DFT results

According to DFT (r2SCAN), ZnRhTa₂ in P4mm, #99 (no spin) has a heat of formation of -0.25 eV per atom.
According to DFT (r2SCAN), OsMn in Pm-3m, #221 has a heat of formation of -0.05 eV per atom.
According to DFT (r2SCAN), Ir₂₄Ho₈B₅ in Pm-3m, #221 has a heat of formation of -0.76 eV per atom.
According to DFT (r2SCAN), VTi₃MgLiN₆ in C2, #5 has a heat of formation of -1.53 eV per atom.
At the DFT (r2SCAN) level, Tc₂Y₂O₇ in Fd-3m, #227 shows a heat of formation of -2.75 eV per atom.
At the DFT (r2SCAN) level, Sr₂SeO₅ in C2/m, #12 (no spin) shows a heat of formation of -2.03 eV per atom.
According to DFT (r2SCAN), MgFeCu2 in Cm has a heat of formation of -0.04 eV per atom.
At the r2SCANh level, LaVO4 in P21/c (no spin) shows a heat of formation of -3.30 eV per atom.
According to DFT (r2SCAN), SnSc₂Ge in P2₁/m, #11 has a heat of formation of -0.76 eV per atom.
According to r2SCAN+rVV10, Sn2VO4F in P21/c has a heat of formation of -2.18 eV per atom.
According to DFT (r2SCAN), AlPtSr in P-6m2, #187 has a heat of formation of -0.87 eV per atom.
At the DFT (r2SCAN) level, Zr7C2 in P63/mmc shows a heat of formation of -0.47 eV per atom.
According to r2SCAN+rVV10, Au₂Co₂Se₅ in P2₁/m, #11 has a heat of formation of -0.22 eV per atom.
According to r2SCAN+U+rVV10, Sr3Co2O5Br2 in Ccce has a heat of formation of -2.20 eV per atom.
At the r2SCAN+rVV10 level, SiAsS in P-1, #2 shows a heat of formation of -0.36 eV per atom.
According to DFT (r2SCAN), CoAl2Ge in C2/m (no spin) has a heat of formation of -0.14 eV per atom.
According to DFT (r2SCAN), Ru₂YO₅ in Pnma, #62 has a heat of formation of -1.97 eV per atom.
At the r2SCAN+rVV10 level, La₂Te₂O₁₂S₂ in P2₁/c, #14 shows a heat of formation of -2.13 eV per atom.
At the DFT (r2SCAN) level, InMgO₂ in Pmmn, #59 shows a heat of formation of -2.21 eV per atom.
At the DFT (r2SCAN) level, Al₈IrRh₇ in P4/mmm, #123 shows a heat of formation of -1.15 eV per atom.
According to DFT (r2SCAN), Al₃NiO₆ in R3, #146 has a heat of formation of -2.71 eV per atom.
According to r2SCAN+rVV10, BaNiS2 in Cmcm has a heat of formation of -1.44 eV per atom.
At the r2SCAN+rVV10 level, In₂PtSe₅ in P-3m1, #164 shows a heat of formation of -0.56 eV per atom.
At the r2SCAN+U level, CoCuRbO₂ in R3m, #160 shows a heat of formation of -0.91 eV per atom.
At the r2SCANh level, Os₂CaO₆ in Pnma, #62 shows a heat of formation of -1.68 eV per atom.
At the DFT (r2SCAN) level, AlInZn₃N₄ in I-4m2, #119 shows a heat of formation of -0.22 eV per atom.
At the DFT (r2SCAN) level, Bi₄Sn₂Cu₂Sr in P2₁/m, #11 shows a heat of formation of -0.16 eV per atom.
At the r2SCAN+rVV10 level, Ba₄As₂Te in P-4, #81 shows a heat of formation of -1.61 eV per atom.
According to DFT (r2SCAN), NbHfBa₂Te₆ in P3, #143 has a heat of formation of -1.25 eV per atom.
At the DFT (r2SCAN) level, MgGa2GeO6 in P21/c shows a heat of formation of -2.21 eV per atom.
At the r2SCAN+rVV10 level, In₂PdGeTe₅ in P3m1, #156 shows a heat of formation of -0.28 eV per atom.
At the r2SCAN+U level, Ni₂LiO₄ in Imma, #74 shows a heat of formation of -1.23 eV per atom.